First-principles data

1. orthorhombic Al₆Rh₅Ru [Immm]: MGGAC DOS near EF (about ±0.4 eV) 0.170 states/eV per atom
2. cubic GaYF₆ [Fm3̄m]: SevenNet-l3i5 (machine-learned potential) vL (polycrystal) 6.574 km/s, aggregate shear-wave velocity VS 3.402 km/s, elastic-constant Debye temperature TD 438.0 K
3. Y8RuCu2 [C2/m]: DFT-HSE06 computed energy gap 0.00 eV
4. AlTa₂C MAX phase [P6₃/mmc], platinum-on-aluminum substitution, 1 in 8: N12 DOS near EF (about ±0.4 eV) 0.360 states/eV per atom
5. K2MnCl4Br2 [I4/mmm], (101) surface, 5.7 Å film: vdW-DF-C09 valence band maximum below the vacuum level 6.18 eV
6. Fe8Pt [I4/mmm], (100) surface, 12.8 Å film: PBEsol+DMFT computed energy gap 0.00 eV
7. monoclinic HgSn₂PbTe₄ [P2/m], indium-on-tin substitution (site 2 of 2), 25% In: SCAN DOS near EF (about ±0.4 eV) 0.394 states/eV per atom
8. rhombohedral CoSrGe₂ [R3̄m]: DFT-r2SCAN DOS near EF (about ±0.2 eV) 0.561 states/eV per atom, average Fermi velocity 4.176 10⁵ m/s, spin polarization near EF -46.70 %, maximum site-projected spin moment 1.026 μB
9. CaCuW2O8 [P-1], F substituting for O (site 4 of 4), 1 in 32: DFT-r2SCAN lattice constant a 4.893 Å, b lattice parameter 5.994 Å, c-axis lattice parameter 6.093 Å, average distance from the dopant site to its nearest neighbor 2.099 Å, ΔV/V (per-atom volumes) 0.869 %
10. tetragonal AuMoZr₂ [P4/mmm], (110) face, 4.8 Å film: DFT-r2SCAN surface energy γ 1.73 J m⁻²
11. tetragonal NbNaK₂O₄ [I4̄], (100) face, 5.7 Å film: HSE12s (remark: doubtful: it includes the strain energy of another functional's geometry) surface energy γ 0.20 J m⁻²
12. stannite-type ZnCu₂SiTe₄, selenium-on-copper substitution, 1 in 10: DFT-PBEsol (remark: doubtful) total spin magnetic moment of the cell 0.176 μB, maximum site-projected spin moment 0.024 μB
13. RhSbSe4 [C2/m], sheet, 1 layer: HSE06+BSE binding energy E_bind of the lowest momentum-direct exciton 0.534 eV
14. orthorhombic ordered Hg₀.₅Zn₀.₅Te [Pna2₁], (010) face, 8.9 Å film: r2SCAN+rVV10 E_vac − E_CBM 3.71 eV
15. monoclinic ScSb₃Se₄Te₂ [Cm], 2D sheet, 1 layer: DFT-HSE06 (remark: doubtful) valence band maximum below the vacuum level 5.94 eV
16. tetragonal SnIn₂ZnAs₄ [I4̄2m], cadmium-on-zinc substitution, 1 in 4: DFT-HSE06 (remark: doubtful: it includes the strain energy of another functional's geometry) substitution energy 0.29 eV
17. monoclinic Al₄Cu₅Co [C2/m]: PBEsol+DMFT long-time d-shell moment in the paramagnet (maximum over sites) 0.726 μB, largest unscreened (instantaneous) d-shell local moment 1.521 μB
18. tetragonal AlCu₂Co₂ [I4/mmm], (001) face, 14.2 Å film: BEEF-vdW magnetization M 0.27 μB/atom
19. orthorhombic Al₃Ag [Pmmn], (010) face, 6.0 Å film: r2SCAN+rVV10 (remark: doubtful: it includes the strain energy of another functional's geometry) surface energy γ 1.28 J m⁻²
20. trigonal CdTlAsBr₆ [P312], neutral thallium-on-bromine antisite, 27-atom cell: DFT-PBEsol mean radial shift ⟨Δr⟩ of the defect's first neighbours (negative if inward) 0.270 Å, maximum displacement of a host atom from its unrelaxed position 1.184 Å
21. trigonal V₂W₂S₅Te₃ [P3m1], niobium-on-tungsten substitution (next to 6 Te), 1 in 6: HSE06+D3(BJ) DOS near EF (about ±0.4 eV) 0.209 states/eV per atom, spin polarization near EF 6.61 %, total spin magnetic moment of the cell 6.048 μB, maximum site-projected spin moment 1.163 μB
22. HNiOCl [Cm], Pd substituting for Ni, 1 in 9: HISS computed widest band gap in the vicinity of the Fermi level 4.168 eV, computed energy gap between occupied and unoccupied states 4.168 eV, total spin magnetic moment of the cell 14 μB, maximum site-projected spin moment 1.742 μB
23. tetragonal GaInCu₂Pd₂Hf₂ [P4̄m2], neutral hafnium-on-copper antisite, 32-atom cell, from the pure elements: r2SCAN+SOC (remark: doubtful: it includes the strain energy of another functional's geometry) energy of formation 1.13 eV
24. orthorhombic Cu₃Au [Pmmm], (110) face, 4.3 Å film: DFT-r2SCAN workfunction 4.98 eV
25. hexagonal Pd₆Ca₂Ge₃ [P6̄2m], (101̄0) face, 6.3 Å film: DFT-HSE06 DOS near EF (about ±0.2 eV) 0.336 states/eV per atom
26. orthorhombic SnLi₂O₃ [Cmc2₁], (100) face, 10.1 Å film: HSE06@PBE E_vac − E_CBM 3.54 eV
27. orthorhombic TlAgS [Pnma], (010) face, 4.3 Å film: MS0 computed energy gap 1.84 eV
28. MgLaCu2Ga2 [P-3m1], (10-10) surface, 11.0 Å film: BLYP (remark: doubtful: it includes the strain energy of another functional's geometry) surface energy γ 1.05 J m⁻²
29. cubic Mn₁₃Si₃ [Pm3̄m], iron-on-manganese substitution (site 2 of 4), 1 in 26: DFT-PBEsol (remark: doubtful) substitution energy 0.39 eV
30. tetragonal Al₃CuAg₃ [I4mm], (110) face, 8.4 Å film: vdW-DF-cx DOS near EF (about ±0.2 eV) 0.309 states/eV per atom
31. Zr3MoC2N2 [Cm], (010) surface, 4.8 Å film: DFT-r2SCAN workfunction 3.19 eV
32. In₂Cs₂As₂S, (110) thin film, about 12 Å thick (on the ordered crystal's own axes), with Tl for the outermost Cs: HSE12 computed min. direct gap 2.186 eV